Computed values

1. sapphire (aluminium oxide), La-for-Al substitution next to a Si-for-Al substitution, charge -1, atom: Al with 6 O at 2.00 to 2.04 Å and 1 Si at 2.30 Å, 2.3 Å from the defect: DFT (r2SCAN) QTAIM atomic charge of Al in the ground state 2.46 e, Δq_Bader(Al) relative to the pristine bulk -0.05 e